First-principles data

| Compound | Space group | Method | Result |
|---|---|---|---|
| magnesium iridium boride Mg10Ir19B16 | I-43m | DFT (r2SCAN) | Ir 5d partial density of states at the Fermi level per eV per Ir atom 0.31; B 2p partial density of states at the Fermi level per eV per B atom 0.17 |
| FrSrAs | P4/nmm | r2SCAN+SOC | VB spin splitting 0.00 meV; valence-band spin-splitting constant 0.00 eV Å; conduction band spin-splitting energy 0.00 meV; CB spin-splitting coefficient α 0.00 eV Å |
| intermetallic Ca2Cu4InSn3 | P-4m2 | DFT (r2SCAN) | calculated band gap in the presence of spin-orbit coupling 0.00 eV |
| vesignieite (BaCu3V2O8(OH)2) | C2/m | hybrid DFT (HSE06) | magnitude of the largest Cu magnetic moment within atomic spheres 0.77 μ_B |
| ScRu2Ga2 | P4/mbm | DFT (r2SCAN) | unscreened free-carrier plasma energy ħω_p 3.36 eV; energy of the lowest-lying plasmon 19.16 eV; localised surface plasmon Q factor (−ε1/ε2) for 633 nm light 0.05; absorptance averaged over the solar spectrum in the opaque limit 44 %; light transmittance τv of a 10 nm layer 24 %; hyperbolic bandwidth 0.00 eV |
| europium tin oxide Eu2Sn2O7 | Fd-3m | r2SCAN shifted to the HSE06 gap | long-wavelength refractive index 1.98; ε∞ 3.91; refractive index at 589 nm 2.04; reciprocal dispersive power 18; lowest photon energy with direct absorption coefficient α_dir ≥ 1 μm⁻¹ 3.21 eV; calculated absorption onset relative to the band gap 0.15 eV |
| La5Pb3 | P63/mcm | DFT (r2SCAN) | magnetization 0.12 T; spin polarisation P(EF) 71 % |
| indium gallium antimonide InGa2Sb3 | Cc | r2SCAN+rVV10 | shear modulus G 29.9 GPa; elastic modulus 75.3 GPa; Poisson's ratio σ 0.26; density ρ 5.65 g/cm^3; incompressibility K 52.2 GPa; universal anisotropy 0.48 |
| VFeIrPt | Pmmm | DFT (r2SCAN) | unscreened free-carrier plasma energy ħω_p 4.48 eV; minimum unscreened ħω_p over polarizations 3.97 eV; absorptance averaged over the solar spectrum in the opaque limit 38 %; light transmittance τv of a 10 nm layer 9 %; hyperbolic bandwidth 0.00 eV; mean imaginary part of the interband dielectric function from 800 to 2500 nm 34 |
| scandium zirconium germanide ScZrGe | P-62m | DFT (r2SCAN) | formation enthalpy -0.8 eV atom⁻¹ |
| LiFeInF6 | P42nm | r2SCAN+U | conduction-band effective mass parallel to the ab plane 0.62 m_e; electron effective mass along [001] 0.58 m_e |
| Li5SbS | P4/mmm | DFT (r2SCAN) | Bader partial charge averaged over Li sites 0.87 e; Bader partial charge averaged over Sb sites -2.51 e; Bader partial charge averaged over S sites -1.83 e |
| intermetallic Sr3PdZn | P21/m | DFT (r2SCAN) | imaginary part of the interband dielectric function at 0.5 eV 53; imaginary part of the interband dielectric function at 0.75 eV 29; imaginary part of the interband dielectric function at 1 eV 20; imaginary part of the interband dielectric function at 1.25 eV 15; imaginary part of the interband dielectric function at 1.5 eV 12; imaginary part of the interband dielectric function at 2 eV 9.5 |
| Zr6RuSi2 | P-62m | DFT (r2SCAN) | volume per atom 20 Å^3/atom |
| K3AuSe13 | P2/c | r2SCAN+SOC | VB spin splitting 0.00 meV; valence-band spin-splitting constant 0.00 eV Å; conduction band spin-splitting energy 0.00 meV; CB spin-splitting coefficient α 0.00 eV Å |
| intermetallic CaGa2Al4 | P42/mnm | DFT (r2SCAN) | shear modulus G 39.8 GPa; elastic modulus 100 GPa; Poisson's ratio σ 0.26; density ρ 3.64 g/cm^3; incompressibility K 69.5 GPa; universal anisotropy 0.08 |